spin-polarized r2SCAN+rVV10 on geometries relaxed without spin run on a shorted capacitor of polar (Pca21) Hf0.5Zr0.5O2 (001) between RuAl(110) electrodes, 8 cation planes thick, ordered alloy, CsCl-type RuAl strained to fit the film, abrupt single-domain model, polarization counted from cubic fluorite (remark: the same calculation in r2SCAN+rVV10 missed its lab check; includes any change in the interface's bonding) finished: n-type Schottky barrier for P away from the electrode relative to P toward it = 0.12 eV
RPBE-D3//r2SCAN+rVV10 run on AlCl3 on pristine cubic (bixbyite) Y2O3(111), adsorbed without dissociation, 0.52/nm² (remark: not checked against measurements; counts from the monomer, though the vapour can be largely dimers; at best metastable, as a reacted form is lower in r2SCAN+rVV10) finished: E_ad (negative values indicate attraction to the surface) = -3.59 eV
r2SCAN+rVV10 run on FeCl2(s) in C2/m, etch reaction FeCl2(s) + PMe3(g) → FeCl2(PMe3)(g) finished: ΔE_rxn per atom removed (overall reaction) = 0.65 eV
ωB97M-V/SMD//B3LYP-D4 with no outer waters run on [Sc(NH3)(H2O)7]³⁺(aq), SAPR coordination, 2S+1 = 1 finished: highest occupied MO energy = -12.069 eV, LUMO energy (may be a diffuse state) = 0.253 eV, continuum solvation energy = -1810.3 kJ/mol, dipole moment about the center of mass = 3.25 D
DFT (PBEsol) run on wurtzite-structure AlN with 16.7% of its cation sites occupied by Gd, single-domain (0001) epitaxial film, +3% biaxial strain, alloy modeled by one Al40Gd8N48 SQS (remark: the same calculation in r2SCAN+rVV10 missed its lab check) finished: clamped-film piezoelectric coefficient d33,f along the film normal = 10.42 pm/V
HSE06 ΔSCF on r2SCAN+rVV10 geometries run on amorphous Al2O3 with 7.2 F atoms/nm², C atom (bonded to 3 H and N; one of 2 alike) of intact adsorbed SiMe3(NMe2), adsorbate coverage of 0.90 per nm² (remark: its lab check passed, but had no case like this; one small patch, and a learned potential made the glass; the surface is metastable, as it has a lower form; a bond of the surface opens) finished: E_B(C 1s) (adsorbate-free surface E_vac = 0, calibrated to one experimental line) = 292.13 eV
r2SCAN meta-GGA run on interstitial oxygen in amorphous indium gallium zinc oxide (In:Ga:Zn = 1:3:2), site of a peroxide dumbbell at defect charge 0, one O lying 1.92 Å from Ga and 2.12 Å from Zn, its partner 1.89 Å from Ga and 2.00 Å from Zn, Fermi level at E_C, half of one O2 molecule as reference (remark: a learned potential made the glass; not checked against measurements, and a related check on crystals missed; a single hole may be bound too weakly; one site in one model) finished: formation energy at charge -1 = 0.08 eV
binary-encounter-Bethe (BEB) theory on Hartree-Fock orbitals with an ωB97M-V threshold run on gaseous Cu(CO), name: carbonylcopper (remark: not checked against measurements; Hartree-Fock's electronic state may differ from DFT's) finished: peak electron-impact total ionization cross section (TICS) = 6.02 Å², electron energy at the peak of the ionisation cross section = 89 eV
ωB97M-V/SMD//B3LYP-D4 with no outer waters run on [Co(C6H5O7)(H2O)3](aq), octahedral, singlet, ligand bound by 1 alcohol O and 2 carboxyl O, protonated at carboxyl O; ligand, in any protonation state: citrate finished: Wiberg bond order from Co to the ligand's alcohol O = 0.53, smallest Wiberg index between cobalt and a coordinated carboxyl oxygen = 0.44, greatest Wiberg BO of any Co–O(carboxy) bond = 0.45, smallest Wiberg bond order among the Co–OH2 bonds = 0.24, maximum cobalt–water bond order (Wiberg) = 0.28
ωB97M-V//r2SCAN+rVV10 run on non-crystalline TiO2 with 4.1 surface OH groups per square nanometer, reaction O-H* + TiCl4 → O-TiCl3* + HCl, lateral cell area: 1.46 nm² (remark: not checked against measurements; one patch of a glass that a learned potential made) finished: final-state energy with products adsorbed, relative to reactants at infinite separation = -1.33 eV, net reaction energy with reactants and products at infinite separation = -0.86 eV, reaction energy for desorption of the gaseous product = 0.47 eV
transition-state theory on r2SCAN+rVV10 run on Mo(110)-(2×1)-O (0.5 ML, threefold hollow sites), butanethiol adsorbed, lateral cell area: 1.12 nm² (remark: not checked against measurements) finished: Arrhenius E_des for intact molecular desorption at 250 °C = 1.36 eV, log10 of the pre-exponential factor for molecular desorption in s⁻¹ at 250 °C = 17.8, lg(k_des/s⁻¹), molecular desorption, T = 150 °C = 1.7, lg(k_des/s⁻¹), molecular desorption, T = 250 °C = 4.8, lg(k_des/s⁻¹), molecular desorption, T = 350 °C = 6.9, lg(k_des/s⁻¹), molecular desorption, T = 450 °C = 8.4
ωB97M-V//ωB97X-D3(BJ) run on gas-phase dissociation SnCp → Sn + Cp (remark: not checked against measurements; an atom's spin-orbit lowering may be too small) finished: ΔE_diss(0 K) = 2.32 eV
HSE06 hybrid DFT run on O vacancy with 2 added H atoms near the monoclinic HfO2(001)/amorphous SiO2 interface, interface 1, 1.5 Å deep in the monoclinic HfO2 (remark: one site in one model) finished: net spin polarization N↑ − N↓ in charge state +1 = 1 μ_B, maximum on-site spin moment from Hirshfeld partitioning, on Hf, charge state +1 = 0.61 μ_B
r2SCAN meta-GGA run on C interstitial segregant at the (101)[010] symmetrical tilt grain boundary in CuAl2 (θ phase), most stable site, solute coverage of 1 atom per 0.92 nm² (remark: a lower structure of the clean boundary exists) finished: d_min(C-Al) at the C solute = 1.94 Å, Bader charge of the C solute = -3.15 e, site volume of the C solute from Voronoi tessellation = 10.0 Å3
ωB97X-D3(BJ) run on gas-phase reaction HfI4 + HOSiH2OSiH2OH → Hf(OSiH2OSiH2OH)I3 + HI, second reactant: a molecular model of a pair of neighbouring silanols; surface modeled: silica (remark: the new group bends back onto the metal, which a surface may not allow) finished: length of the newly formed Hf–O bond in the first product = 1.92 Å, first-product Mayer bond order for the newly created Hf–O bond = 1.08, length of the newly formed H–O bond in the first product = 0.97 Å, first-product Mayer bond order for the newly created H–O bond = 0.89, q_Hf (Hirshfeld, product 1) = 0.54 e
rev-vdW-DF2 run on SiI4 on the mixed cobalt/silicon-terminated CoSi (100) surface (remark: an adsorbate has partly split) finished: adsorption-induced change in zero-point energy = -0.02 eV, Bader charge on the adsorbate (net) = -0.53 e, Δφ on adsorption at 1.17 nm² per adsorbate = 0.19 eV, largest harmonic frequency of the adsorbed species = 265 cm-1